Simulation summary

| crystal | symmetry | system | theory | remark | result |
|---|---|---|---|---|---|
| molybdenum (Mo) | #229 | interstitial N paired with W substituting for Mo, 108-site supercell, pair separation 3.93 Å, 1 common host neighbor, N coordinated by 6 Mo | DFT (r2SCAN) | not checked against measurements | binding energy of the complex (positive if association is favoured) -0.029 eV |
| niobium (Nb) | #229 | interstitial O paired with Ti substituting for Nb, separated by 3.69 Å, 2 host atoms adjacent to both, 6 Nb around O, 108-site supercell | PBEsol on rescaled r2SCAN geometries | not checked against measurements | binding energy of the complex (positive if association is favoured) 0.008 eV |
| one selenium atom on free-standing monolayer hexagonal BN with a 21.8° tilt boundary made of pentagons and heptagons, with N–N bonds | - | the defect, once relaxed, is different on its two sides, one of which is termed upper | rev-vdW-DF2 on r2SCAN+rVV10 geometries | barely checked against measurements | atomic binding energy at the strongest binding site (free-atom reference, exothermic positive) 1.58 eV; ΔE_trap at the deepest site (relative to a pristine-sheet adatom, negative if trapped) -0.91 eV |
| Ru | P63/mmc | Cu-F pair (Cu on Ru's site and F off-centre on a vacant Ru site), 96-site supercell, 3.19 Å apart, on lattice sites 2.65 Å apart, sharing no host neighbours, F beside 3 Ru | RPBE on rescaled r2SCAN geometries | the same calculation in r2SCAN missed its lab check on indium's pairs in Cu and Ag; may include binding to the vacancy beside F | binding energy of the complex (positive if association is favoured) 0.252 eV |
| aluminum (Al) | #225 | interstitial N paired with Mn substituting for Al, 108-site supercell, pair separation 4.33 Å, 1 common host neighbor, N coordinated by 4 Al | RPBE on rescaled r2SCAN geometries | not checked against measurements; may not be converged with the k-mesh | binding energy of the complex (positive if association is favoured) 0.051 eV |
| one Pb atom on free-standing monolayer 1H-WSe2 with O in place of one Se of the upper face | - | - | r2SCAN+rVV10 | this method missed its lab check | E_sheet + E_free atom − E_sheet+atom at the most stable site 1.09 eV; penetration transition-state energy vs. free atom 4.84 eV; most favourable site energy per Pb atom relative to bulk Pb 2.01 eV; transition-state energy for passing through the sheet, relative to bulk Pb 7.94 eV; ΔE_min (ref. adatom on pristine sheet) -0.16 eV; transition-state energy for passing through the sheet, relative to an adatom on the pristine sheet 5.77 eV |
| one Nb atom on free-standing monolayer 1T-ZrS2 with two S vacancies, one in each face and as close as they can be | - | - | RPBE on r2SCAN+rVV10 geometries | the same calculation in r2SCAN+rVV10 missed its lab check; includes a lasting relaxation of the sheet; the empty opening is metastable | E_sheet + E_free atom − E_sheet+atom at the most stable site 5.11 eV; penetration transition-state energy vs. free atom -3.31 eV; ΔE_min (ref. adatom on pristine sheet) -0.19 eV; transition-state energy for passing through the sheet, relative to an adatom on the pristine sheet 1.60 eV |
| CuAl2 | I4/mcm | Mn-O pair (Mn on Cu's site and interstitial O), θ phase structure, 96-site supercell, 3.12 Å apart, sharing 2 host neighbours, O beside 4 Al | RPBE on rescaled r2SCAN geometries | not checked against measurements; the functionals find different magnetic states | binding energy of the complex (positive if association is favoured) -0.053 eV |
| one C atom on free-standing graphene with a single C vacancy whose 3 rim atoms are replaced by N | - | - | HSE06-D3(BJ) on r2SCAN+rVV10 geometries | barely checked against measurements | atomic binding energy at the strongest binding site (free-atom reference, exothermic positive) 7.46 eV; ΔE_trap at the deepest site (relative to a pristine-sheet adatom, negative if trapped) -6.49 eV |
| single Ca atom on suspended single-layer 1T-TiS₂ with one V_S in the top face | - | - | r2SCAN+rVV10 | this method missed its lab check | E_sheet + E_free atom − E_sheet+atom at the most stable site 4.78 eV; penetration transition-state energy vs. free atom -2.09 eV; most favourable site energy per Ca atom relative to bulk Ca -2.54 eV; transition-state energy for passing through the sheet, relative to bulk Ca 0.15 eV; ΔE_min (ref. adatom on pristine sheet) 0.23 eV; transition-state energy for passing through the sheet, relative to an adatom on the pristine sheet 2.93 eV |
| single Cd atom on suspended single-layer 1T-HfSe₂ with one V_Se in the top face | - | - | r2SCAN+rVV10 | this method missed its lab check | E_sheet + E_free atom − E_sheet+atom at the most stable site 1.32 eV; penetration transition-state energy vs. free atom 1.53 eV; most favourable site energy per Cd atom relative to bulk Cd 0.01 eV; transition-state energy for passing through the sheet, relative to bulk Cd 2.86 eV; ΔE_min (ref. adatom on pristine sheet) -1.06 eV; transition-state energy for passing through the sheet, relative to an adatom on the pristine sheet 1.79 eV |
| nickel monosilicide (NiSi) | #62 | Ge–C complex, with Ge substituting for Si and C sitting off-center in the Ni vacancy,, MnP-type, supercell with 96 lattice sites, 2.39 Å apart after relaxation, sites 2.36 Å apart in the perfect lattice, no host neighbours in common, C next to 3 Si and 1 Ni atoms | DFT (r2SCAN) | not checked against measurements; may include binding to the vacancy beside C | binding energy of the complex (positive if association is favoured) 0.029 eV |
| Sc single atom + V_Se(top) + V_Se(bottom), nearest pair, in free-standing 1T-PtSe₂ monolayer | - | - | rev-vdW-DF2 on r2SCAN+rVV10 geometries | the same calculation in r2SCAN+rVV10 missed its lab check; a lower state that displaces an atom of the sheet isn't counted | E_sheet + E_free atom − E_sheet+atom at the most stable site 6.39 eV; ΔE_min (ref. adatom on pristine sheet) -2.16 eV |
| one Cl atom on free-standing monolayer h-BN with a single B vacancy whose 3 rim atoms are replaced by O | - | - | r2SCAN+rVV10 | barely checked against measurements | atomic binding energy at the strongest binding site (free-atom reference, exothermic positive) 0.63 eV; E_ads(½ Cl₂) at the deepest site 0.66 eV; ΔE_trap at the deepest site (relative to a pristine-sheet adatom, negative if trapped) 0.00 eV |
| V adatom on a free-standing 1T-SnS₂ monolayer containing a single top-layer S vacancy | - | - | RPBE on r2SCAN+rVV10 geometries | the same calculation in r2SCAN+rVV10 missed its lab check; a lower state that displaces an atom of the sheet isn't counted | E_sheet + E_free atom − E_sheet+atom at the most stable site 6.12 eV; ΔE_min (ref. adatom on pristine sheet) -1.79 eV |
| single Sr adatom on a free-standing pristine 1T-HfS₂ monolayer | - | - | HSE06+rVV10 on r2SCAN+rVV10 geometries | the same calculation in r2SCAN+rVV10 missed its lab check | E_sheet + E_free atom − E_sheet+atom at the most stable site 3.33 eV |